Zr-Ni compound ZrNi2 [Fd-3m], neutral Zr-on-Ni antisite, 24-atom cell by GGA-PBE => average outward displacement of the defect's nearest neighbors 0.055 angstrom, displacement d_max of the most displaced host atom 0.148 angstrom
orthorhombic silicon diselenide [Ibam], neutral Si vacancy, under +1.5% of biaxial strain in the (100) plane, 36-atom cell by rev-vdW-DF2 => average outward displacement of the defect's nearest neighbors -0.400 angstrom, displacement d_max of the most displaced host atom 0.516 angstrom
Ca3PbF8 (calcium lead fluoride) [Pm-3m], neutral Pb-on-Ca antisite, 24-atom cell by GGA-PBE => average outward displacement of the defect's nearest neighbors 0.108 angstrom, displacement d_max of the most displaced host atom 0.110 angstrom
KSnP (potassium tin phosphide) [P63mc], neutral K vacancy, 24-atom cell by r²SCAN => average outward displacement of the defect's nearest neighbors 0.027 angstrom, displacement d_max of the most displaced host atom 0.058 angstrom
WMoSe4 [Pmmn], neutral Mo-on-W antisite, 24-atom cell by rev-vdW-DF2 => average outward displacement of the defect's nearest neighbors -0.002 angstrom, displacement d_max of the most displaced host atom 0.005 angstrom
paratellurite (tellurium dioxide), neutral Te vacancy, 24-atom cell by GGA-PBEsol => average outward displacement of the defect's nearest neighbors 0.318 angstrom, displacement d_max of the most displaced host atom 0.986 angstrom
Ga2BiSe4 (gallium bismuth selenide) [P4/nnc], neutral Ga vacancy (site 1 of 2), 28-atom cell by r²SCAN (remark: doubtful: the cell's symmetry or starting geometry may have kept it from a lower structure) => average outward displacement of the defect's nearest neighbors 0.200 angstrom, displacement d_max of the most displaced host atom 0.681 angstrom
zinc-blende InAs [F-43m], neutral In vacancy, 32-atom cell by GGA-PBEsol => average outward displacement of the defect's nearest neighbors -0.409 angstrom, displacement d_max of the most displaced host atom 0.409 angstrom
WMoS4 [R3m], neutral W-on-Mo antisite, 24-atom cell by PBE+D3(BJ) => average outward displacement of the defect's nearest neighbors 0.002 angstrom, displacement d_max of the most displaced host atom 0.005 angstrom
PZT 50/50 (Pb2ZrTiO6) [Amm2], neutral O vacancy (next to 1 Ti and 1 Zr), 30-atom cell by GGA-PBE => average outward displacement of the defect's nearest neighbors 0.149 angstrom, displacement d_max of the most displaced host atom 0.315 angstrom
Ti5C2N3 [C2/m], neutral C vacancy, 30-atom cell by GGA-PBEsol => average outward displacement of the defect's nearest neighbors 0.103 angstrom, displacement d_max of the most displaced host atom 0.109 angstrom
Y3ScIn4Al4N12 [P3m1], neutral N vacancy (site 1 of 6), 24-atom cell by GGA-PBEsol => average outward displacement of the defect's nearest neighbors 0.052 angstrom, displacement d_max of the most displaced host atom 0.112 angstrom
wolframite-type indium tantalate, neutral In vacancy, 24-atom cell by GGA-PBEsol => average outward displacement of the defect's nearest neighbors 0.065 angstrom, displacement d_max of the most displaced host atom 0.332 angstrom
Pt2Ge (platinum germanide) [P31m], neutral Pt vacancy (11-fold site), 27-atom cell by GGA-PBEsol => average outward displacement of the defect's nearest neighbors -0.001 angstrom, displacement d_max of the most displaced host atom 0.157 angstrom
A15 Ti3Ir, neutral Ir-on-Ti antisite, 32-atom cell by r²SCAN => average outward displacement of the defect's nearest neighbors -0.022 angstrom, displacement d_max of the most displaced host atom 0.045 angstrom
SiO2 [Pna21], neutral O vacancy (site 2 of 2), 24-atom cell by GGA-PBEsol => average outward displacement of the defect's nearest neighbors -0.299 angstrom, displacement d_max of the most displaced host atom 0.587 angstrom
fluorite-type Al2Cu, neutral Cu vacancy, 24-atom cell by GGA-PBEsol => average outward displacement of the defect's nearest neighbors -0.029 angstrom, displacement d_max of the most displaced host atom 0.029 angstrom
Si7Ge [Cm], neutral Ge-on-Si antisite (site 7 of 7), 32-atom cell by r²SCAN => average outward displacement of the defect's nearest neighbors 0.032 angstrom, displacement d_max of the most displaced host atom 0.039 angstrom
TiCoSi [P31m], neutral Si vacancy (next to 3 Co and 6 Ti), 27-atom cell by r²SCAN => average outward displacement of the defect's nearest neighbors -0.115 angstrom, displacement d_max of the most displaced host atom 0.226 angstrom
InAlAsBi [Pmm2], neutral In-on-Al antisite, 32-atom cell by GGA-PBEsol => average outward displacement of the defect's nearest neighbors 0.140 angstrom, displacement d_max of the most displaced host atom 0.152 angstrom
Ni2SbTe2 [P63/mmc], neutral Te vacancy, 30-atom cell by rev-vdW-DF2 => average outward displacement of the defect's nearest neighbors 0.085 angstrom, displacement d_max of the most displaced host atom 0.085 angstrom
YLuSe2F2 [R-3m], neutral Lu vacancy, 24-atom cell by GGA-PBE => average outward displacement of the defect's nearest neighbors 0.050 angstrom, displacement d_max of the most displaced host atom 0.068 angstrom
ordered SnS1.75Se0.25 [Pm], neutral S vacancy (site 4 of 7), 24-atom cell by PBE+D3(BJ) => average outward displacement of the defect's nearest neighbors 0.013 angstrom, displacement d_max of the most displaced host atom 0.687 angstrom
La2Al2I (lanthanum aluminum iodide) [P63/mmc], neutral La vacancy, 30-atom cell by r²SCAN => average outward displacement of the defect's nearest neighbors 0.018 angstrom, displacement d_max of the most displaced host atom 0.086 angstrom